Computed values

At the r2SCAN+rVV10 level, Cs₂VAs₂ (cesium vanadium arsenide) [Ibam, #72] shows a heat of formation of -0.7 eV per atom.

According to HSE06, monoclinic silver orthovanadate has a heat of formation of -1.2 eV per atom.

According to optB86b-vdW, K₃BrCl₂ [P3̄m1, #164] has a heat of formation of -2.1 eV per atom.

At the r2SCAN level, Rb₂Zn₅As₄ (rubidium zinc arsenide) [Cmcm, #63] shows a heat of formation of -0.4 eV per atom.

At the r2SCAN+rVV10 level, orthorhombic dicalcium germanide shows a heat of formation of -0.7 eV per atom.

According to PBEsol, Sc3MgRu2 [P4/mmm] has a heat of formation of -0.4 eV per atom.

According to r2SCAN, BaAu3Cd2 [Pnma] has a heat of formation of -0.5 eV per atom.

At the r2SCAN level, TiMo₄ intermetallic [R3̄m, #166] shows a heat of formation of -0.1 eV per atom.

According to r2SCANh, Ca₃Pb₂O₇ (calcium lead oxide) [Cmc2₁, #36] has a heat of formation of -2.1 eV per atom.

According to r2SCAN, ZrTi2 [P6/mmm] has a heat of formation of 0.0 eV per atom.

At the r2SCAN+rVV10 level, Ti2InN [P63/mmc] shows a heat of formation of -1.3 eV per atom.

At the r2SCAN level, half-Heusler TiNiSb shows a heat of formation of -0.6 eV per atom.

At the r2SCAN level, Ta4C3 [R3m] shows a heat of formation of -0.6 eV per atom.

At the r2SCAN level, orthorhombic rubidium calcium fluoride shows a heat of formation of -3.7 eV per atom.

At the r2SCAN+U level, Fe32O35 [P1] shows a heat of formation of -1.5 eV per atom.

At the optB86b-vdW level, zirconium pentatelluride [Cmcm, #63] shows a heat of formation of -0.5 eV per atom.

According to r2SCAN, YTa₂Ru₃ intermetallic [P4/mmm, #123] has a heat of formation of -0.5 eV per atom.

According to optB86b-vdW, SrCu [P63/mmc] has a heat of formation of -0.1 eV per atom.

According to r2SCAN, Rb(O₂)₃ [C2/c, #15] has a heat of formation of -0.4 eV per atom.

According to r2SCAN, AgCuAl₂S₄ (silver copper aluminum sulfide) [I4̄2m, #121] has a heat of formation of -0.9 eV per atom.

At the HSE06 level, ZnGaPS [R3m, #160] shows a heat of formation of -0.7 eV per atom.

According to r2SCAN+U+rVV10, Ba₂TiOF₆ [Cc, #9] has a heat of formation of -3.9 eV per atom.

At the r2SCAN level, Zr₉Mo₄Co intermetallic [P6₃/mmc, #194] shows a heat of formation of -0.1 eV per atom.

According to r2SCAN+U, Ti3O3N2 [Cmcm] has a heat of formation of -2.5 eV per atom.

According to r2SCAN+rVV10, Sr3Zn2Bi4 [C2/m] has a heat of formation of -0.7 eV per atom.

According to HSE06+D3, CdI2-type tin(IV) selenide has a heat of formation of -0.4 eV per atom. As measured, SnSe2 (P-3m1) has a formation enthalpy of -121.34 kJ/mol, or -0.41919 eV/atom.

At the HSE06 level, Na₂Sn₃O₇ (sodium tin oxide) [Pnma, #62] shows a heat of formation of -1.7 eV per atom.

At the r2SCAN level, MnPt₂ intermetallic [I4₁/amd, #141] shows a heat of formation of -0.6 eV per atom.

At the r2SCAN level, MgCd₂Se₃ (magnesium cadmium selenide) [Imm2, #44] shows a heat of formation of -1.0 eV per atom.

At the r2SCAN level, AgCuHgGeS₄ [I4̄, #82] shows a heat of formation of -0.3 eV per atom.

At the r2SCAN level, ordered Sn₀.₂₅Si₀.₇₅O₂ [P3₂21, #154] shows a heat of formation of -2.6 eV per atom.

At the r2SCAN+rVV10 level, W₂O₃I₄ [C2/m, #12] shows a heat of formation of -1.1 eV per atom.